DFT results

r2SCAN gives Al3Cu2FeSc2Zr (Amm2, No. 38) an elastic constant (C11) of 158 GPa, an elastic constant (C12) of 83.5 GPa, an elastic constant (C13) of 84.1 GPa, an elastic constant (C22) of 156 GPa, an elastic constant (C23) of 80.0 GPa and an elastic constant (C33) of 159 GPa. r2SCAN gives CuHfMoZr (F-43m, No. 216) an elastic constant (C11) of 216 GPa, an elastic constant (C12) of 116 GPa and an elastic constant (C44) of 67.6 GPa. r2SCAN gives NbW4 (C2/m) an elastic constant (C44) of 141 GPa, an elastic constant (C55) of 148 GPa, an elastic constant (C66) of 137 GPa, an elastic constant (C15) of 10.7 GPa, an elastic constant (C25) of -19.6 GPa and an elastic constant (C35) of 7.2 GPa. r2SCAN predicts that YZr3 (Pmmn, No. 59) has an elastic constant (C11) of 147 GPa, an elastic constant (C12) of 47.9 GPa, an elastic constant (C13) of 46.9 GPa, an elastic constant (C22) of 139 GPa, an elastic constant (C23) of 44.3 GPa and an elastic constant (C33) of 127 GPa. r2SCAN gives AuCoTa (I4mm, No. 107) an elastic constant (C11) of 275 GPa, an elastic constant (C12) of 204 GPa, an elastic constant (C13) of 164 GPa, an elastic constant (C33) of 305 GPa, an elastic constant (C44) of 104 GPa and an elastic constant (C66) of 153 GPa. r2SCAN predicts that InLa2Ni9 (Cmmm, No. 65) has an elastic constant (C44) of 40.1 GPa, an elastic constant (C55) of 78.4 GPa and an elastic constant (C66) of 48.3 GPa. r2SCAN predicts that CaPbPt (Pnma, No. 62) has an elastic constant (C11) of 76.2 GPa, an elastic constant (C12) of 53.8 GPa, an elastic constant (C13) of 60.1 GPa, an elastic constant (C22) of 123 GPa, an elastic constant (C23) of 78.5 GPa and an elastic constant (C33) of 117 GPa. r2SCAN+rVV10 gives AsMgSe3 (R-3, No. 148) an elastic constant (C15) of 3.3 GPa. r2SCAN predicts that Ba4SrBi3O12 (Im-3m) has an elastic constant (C11) of 224 GPa, an elastic constant (C12) of 54.7 GPa and an elastic constant (C44) of 47.1 GPa. r2SCAN gives ZrTaGe2Sb2 (P4mm) an elastic constant (C11) of 207 GPa, an elastic constant (C12) of 75.9 GPa, an elastic constant (C13) of 66.3 GPa, an elastic constant (C33) of 250 GPa, an elastic constant (C44) of 77.4 GPa and an elastic constant (C66) of 111 GPa. r2SCAN gives CaRh4Zr (F-43m, No. 216) an elastic constant (C11) of 252 GPa, an elastic constant (C12) of 140 GPa and an elastic constant (C44) of 91.6 GPa. r2SCAN gives Zr2NiGe2 (C2/m) an elastic constant (C44) of 107 GPa, an elastic constant (C55) of 77.4 GPa, an elastic constant (C66) of 89.5 GPa, an elastic constant (C15) of -9.7 GPa, an elastic constant (C25) of 15.3 GPa and an elastic constant (C35) of 7.2 GPa. r2SCAN gives Mg11SrZn (C2/m, No. 12) an elastic constant (C11) of 70.4 GPa, an elastic constant (C12) of 19.9 GPa, an elastic constant (C13) of 19.6 GPa, an elastic constant (C22) of 71.2 GPa, an elastic constant (C23) of 24.8 GPa and an elastic constant (C33) of 67.4 GPa. r2SCAN gives CaO8P2SnSr (P21/m, No. 11) an elastic constant (C46) of -0.5 GPa. r2SCAN gives CrThS3 (Pnma) an elastic constant (C44) of 36.5 GPa, an elastic constant (C55) of 51.5 GPa and an elastic constant (C66) of 49.7 GPa. r2SCAN gives Li2BeCl4 (Pnma) an elastic constant (C11) of 42.5 GPa, an elastic constant (C12) of 16.9 GPa, an elastic constant (C13) of 13.3 GPa, an elastic constant (C22) of 41.5 GPa, an elastic constant (C23) of 13.7 GPa and an elastic constant (C33) of 69.9 GPa.